{"formula": "Al₂SnSe₄", "sg": "Cccm", "xc": "r2SCAN+rVV10", "number of 3p electrons per aluminum atom in filled states": 1.7, "number of 5s electrons per tin atom in filled states": 1.9, "tin 5s band centre (filled states only, valence band top at zero) [eV]": -5.38, "number of 5p electrons per tin atom in filled states": 1.5, "number of 4p electrons per selenium atom in filled states": 4.6, "selenium 4p band centre (filled states only, valence band top at zero) [eV]": -2.35}
{"formula": "CaLaIr₄Si₄", "sg": "P4/mmm", "xc": "r²SCAN", "number of 5d electrons per lanthanum atom in filled states": 2.3, "occupied La 5d band center relative to the Fermi level [eV]": -3.27, "number of 4f electrons per lanthanum atom in filled states": 0.2, "occupied La 4f band center relative to the Fermi level [eV]": -2.47, "number of 5d electrons per iridium atom in filled states": 8.1, "occupied Ir 5d band center relative to the Fermi level [eV]": -3.70}
{"formula": "YMgGaSn", "sg": "Pmmm", "xc": "r²SCAN", "number of 5s electrons per tin atom in filled states": 1.4, "occupied Sn 5s band center relative to the Fermi level [eV]": -7.66, "number of 5p electrons per tin atom in filled states": 3.0, "occupied Sn 5p band center relative to the Fermi level [eV]": -2.80}
{"formula": "Ca₃Ac₂UAs₆", "sg": "C2/m", "xc": "r2SCAN+rVV10", "number of 6d electrons per actinium atom in filled states": 2.0, "number of 5f electrons per actinium atom in filled states": 0.4, "actinium 5f band centre (filled states only, valence band top at zero) [eV]": -2.43, "number of 6d electrons per uranium atom in filled states": 2.9, "number of 5f electrons per uranium atom in filled states": 2.7, "uranium 5f band centre (filled states only, valence band top at zero) [eV]": -0.69}
{"formula": "Na₃TcO₄", "sg": "P2/c", "xc": "r²SCAN", "number of 4d electrons per technetium atom in filled states": 4.6, "technetium 4d band centre (filled states only, valence band top at zero) [eV]": -4.59, "number of 2p electrons per oxygen atom in filled states": 5.0, "oxygen 2p band centre (filled states only, valence band top at zero) [eV]": -3.80}
{"formula": "CsHg(NO₃)Cl₂", "sg": "P6₃/mmc", "xc": "r²SCAN", "number of 5p electrons per cesium atom in filled states": 6.0, "cesium 5p band centre (filled states only, valence band top at zero) [eV]": -6.24, "number of 5d electrons per mercury atom in filled states": 9.9, "mercury 5d band centre (filled states only, valence band top at zero) [eV]": -5.50, "number of 2p electrons per nitrogen atom in filled states": 1.8, "nitrogen 2p band centre (filled states only, valence band top at zero) [eV]": -7.55}
{"formula": "La2Pd5Cu2Ag", "sg": "P4/mbm", "xc": "r²SCAN", "number of 3d electrons per copper atom in filled states": 9.7, "occupied Cu 3d band center relative to the Fermi level [eV]": -3.34, "number of 4d electrons per silver atom in filled states": 9.8, "occupied Ag 4d band center relative to the Fermi level [eV]": -4.72}
{"formula": "Tl₃Mn₂I₈", "sg": "C2/m", "xc": "r2SCAN+U+rVV10", "number of 6s electrons per thallium atom in filled states": 1.9, "occupied Tl 6s band center relative to the Fermi level [eV]": -4.23, "number of 6p electrons per thallium atom in filled states": 1.0, "number of 3d electrons per manganese atom in filled states": 5.3, "occupied Mn 3d band center relative to the Fermi level [eV]": -3.96, "number of 5p electrons per iodine atom in filled states": 5.4}
{"formula": "La₃NSe₃", "sg": "C2/m", "xc": "r2SCAN+rVV10", "number of 5d electrons per lanthanum atom in filled states": 1.6, "lanthanum 5d band centre (filled states only, valence band top at zero) [eV]": -2.39, "number of 4f electrons per lanthanum atom in filled states": 0.2, "lanthanum 4f band centre (filled states only, valence band top at zero) [eV]": -1.53, "number of 2p electrons per nitrogen atom in filled states": 3.8, "nitrogen 2p band centre (filled states only, valence band top at zero) [eV]": -1.86}
{"formula": "AgSnTe₂", "sg": "R-3m", "xc": "r2SCAN+rVV10", "number of 4d electrons per silver atom in filled states": 9.9, "occupied Ag 4d band center relative to the Fermi level [eV]": -4.32, "number of 5s electrons per tin atom in filled states": 1.7, "occupied Sn 5s band center relative to the Fermi level [eV]": -6.65, "number of 5p electrons per tin atom in filled states": 2.1, "number of 5s electrons per tellurium atom in filled states": 1.8}
{"formula": "Gd₂Ni₂In", "sg": "Cmmm", "xc": "r²SCAN", "number of 5d electrons per gadolinium atom in filled states": 2.2, "occupied Gd 5d band center relative to the Fermi level [eV]": -2.24, "number of 4f electrons per gadolinium atom in filled states": 7.1, "occupied Gd 4f band center relative to the Fermi level [eV]": -5.11, "number of 3d electrons per nickel atom in filled states": 8.9, "occupied Ni 3d band center relative to the Fermi level [eV]": -1.88}
{"formula": "MnSnTeO₆", "sg": "P-31c", "xc": "r2SCAN+U", "number of 3d electrons per manganese atom in filled states": 5.1, "manganese 3d band centre (filled states only, valence band top at zero) [eV]": -1.81, "number of 5s electrons per tin atom in filled states": 0.6, "tin 5s band centre (filled states only, valence band top at zero) [eV]": -6.98, "number of 5p electrons per tin atom in filled states": 0.9, "tin 5p band centre (filled states only, valence band top at zero) [eV]": -4.58}